Simulation summary

We ran r2SCAN meta-GGA on LaNi$_4$Cu [P$\bar{6}$m2, no. 187] and found that its magnetization M is 0.2 μB per atom.
When 3R-MoSe$_2$ is calculated with optB86b-vdW, the cell volume per atom is 21 Å^3/atom.
When BeInF$_3$ (011) [Pnma, no. 62] is calculated with r2SCAN+rVV10, the E$_{surf}$ is 0.2 J/m².
When PdSb$_2$F$_{14}$ [P$\bar{1}$, no. 2] is calculated with r2SCAN+rVV10, the magnetization M is 0.0 μB per atom.
When Al$_2$V$_2$Re$_2$O$_{15}$ [R32, no. 155] is calculated with r2SCAN meta-GGA, the volumetric mass density is 3.90 g/cm^3, the energy relative to competing phases is -4 meV per atom and the cohesive energy is 5.89 eV per atom.
We ran HSE06, with the vacuum from r2SCAN+rVV10 on CsLuO$_2$ (001) [P2$_1$/m, no. 11] and found that its ionisation energy (IE) of the most stable crystal face calculated with HSE06 is 2.17 eV and its depth of the HSE06 conduction band minimum below the vacuum level is -1.13 eV.
When InCrO$_4$Cl [C2/m, no. 12] is calculated with r2SCAN+rVV10, the enthalpy of formation is -1.7 eV per atom.
We ran RPBE on LaAgSi (112) [I4$_1$md, no. 109] and found that its RPBE energy barrier for dissociative chemisorption of NH$_3$(g) is 0.39 eV, its DFT-RPBE NH$_3$ dissociation barrier relative to the adsorbed molecule is 1.02 eV, its DFT-RPBE transition state energy for dissociative chemisorption of NH$_3$ is 0.39 eV, its adsorption energy of intact NH$_3$ (RPBE) is -0.63 eV and its final-state energy E$_{FS}$ for NH$_3$ dissociation (adjacent fragments, RPBE) is -0.63 eV.
We ran HSE06 defect energies with mass action on Nb-doped (10^19.5 cm⁻³) WSe$_2$ alloyed with 40% WS$_2$ and grown at 700 °C with an anion share of 0.8 (remark: in holes, at the solubility limit) and found that its log10 doping limit (cm⁻³) is 20.42.
When TiN: the TiN(001) surface with 3 O added, structure 68148b is calculated with r2SCAN meta-GGA, the E − E$_{initial}$ is -0.61 eV.
When ScCo$_4$B$_4$ [I4$_1$/acd, no. 142] is calculated with r2SCAN meta-GGA, the enthalpy of formation is -0.4 eV per atom.
When U$_2$SiAs [C2/m, no. 12] is calculated with r2SCAN meta-GGA, the magnetization M is 0.0 μB per atom.